Computed values

SiH2(NEt2)2 adsorbed on dried amorphous SiO2, with strained, exposed Si and 1.4 free OH per nm², coverage 0.69 per nm², intact by r²SCAN+rVV10 (remark: one small patch, and a learned potential made the glass; the surface is metastable, as it has a lower form; at best metastable, as a reacted form is lower in r2SCAN+rVV10) → deformation energy of the surface 1.31 eV, adsorbate distortion energy 0.57 eV, adsorbate-surface interaction energy E_int at the adsorbed geometry -3.68 eV, E_ads,nl (nonlocal dispersion part of the adsorption energy) -0.65 eV
cubic (zinc-blende) ZnS(110) with H₂S adsorbed two-thirds molecularly and one-third dissociatively as SH and H, at one molecule per surface Zn site, band of the S-H stretch of SH2 bonded to Zn (the 2nd highest in wavenumber of 6 such; 3 modes per cell), 1.2 nm² cell by r²SCAN+rVV10 → harmonic vibrational frequency of the band's lowest mode 2404 cm⁻¹, harmonic frequency ω of the band's highest-frequency mode 2449 cm⁻¹, vibrational wavenumber (harmonic, probing field normal to the surface) 2446 cm⁻¹, harmonic frequency for in-plane polarization 2431 cm⁻¹
TiN(001)/m-HfO₂(010)/TiN(001) stack with 3.7 extra O atoms per nm², Ti atom (bonded to 1 C at 1.88 Å and 5 N at 2.10 to 2.44 Å; bonded to the added C; 0.3 Å outside the electrode's outer plane) at C on O's site (2.2 Å into the monoclinic HfO2(010) from the electrode's outer plane) in a stack by PBEsol ΔSCF on r²SCAN geometries (remark: atoms' shifts narrowly missed their lab check; one small model of the interface) → BE(Ti 2p3/2) from the Fermi level after calibration against a single measured line 455.60 eV, E_B(Ti 2p) − mean E_B(Ti 2p, defect-free electrode interior) 0.17 eV, initial-state contribution to the Ti 2p core-level shift relative to the mean line position inside the electrode without the defect -0.37 eV, contribution of final-state effects to the titanium 2p XPS shift from the mean peak position inside the electrode of the defect-free system 0.54 eV
self-standing TiO₂(010) film of 6 cationic layers derived from the bulk brookite structure, indexed on a 9.2 × 5.4 × 5.1 Å cell, bare by PBEsol on r²SCAN+rVV10 geometries (remark: not checked against measurements) → E_surf (mean of both faces) 0.9 J/m2, abs(E_vac(top face) − E_vac(bottom face)) 0.00 eV